Formula & Symmetry & System & Method & Result \\
\hline
SrScIr$_{2}$Ga$_{2}$ & P-3m1, No. 164 & - & HSE06 & C$_{33}$ 111.4 GPa; C$_{44}$ 38.84 GPa; Poisson's ratio from the Hill-averaged bulk and shear moduli 0.270; polycrystalline longitudinal elastic wave velocity v$_{l}$ 4.057 km s⁻¹; isotropic aggregate V$_{S}$ 2.277 km s⁻¹; elastic Debye temperature θ$_{D}$ 276.1 K \\
Cs$_{2}$TiClBr$_{5}$ & I4mm, No. 107 & on the lattice of Cs2HfClBr5 & r2SCAN & C$_{33}$ 14.68 GPa; C$_{44}$ 6.61 GPa; Poisson's ratio from the Hill-averaged bulk and shear moduli 0.251; polycrystalline longitudinal elastic wave velocity v$_{l}$ 2.039 km s⁻¹; isotropic aggregate V$_{S}$ 1.175 km s⁻¹; elastic Debye temperature θ$_{D}$ 117.8 K \\
CdGeCl$_{6}$ & R-3, No. 148 & on the lattice of CdSnCl6 & r2SCAN & C$_{33}$ 50.00 GPa; C$_{44}$ 13.35 GPa; Poisson's ratio from the Hill-averaged bulk and shear moduli 0.216; polycrystalline longitudinal elastic wave velocity v$_{l}$ 3.264 km s⁻¹; isotropic aggregate V$_{S}$ 1.964 km s⁻¹; elastic Debye temperature θ$_{D}$ 221.1 K \\
SrRuTeO$_{6}$ & P312, No. 149 & - & r2SCAN & C$_{33}$ 108.4 GPa; C$_{44}$ 40.96 GPa; largest local magnetic moment (spin contribution) 1.531 μB; Poisson's ratio from the Hill-averaged bulk and shear moduli 0.308; polycrystalline longitudinal elastic wave velocity v$_{l}$ 5.559 km s⁻¹; isotropic aggregate V$_{S}$ 2.929 km s⁻¹ \\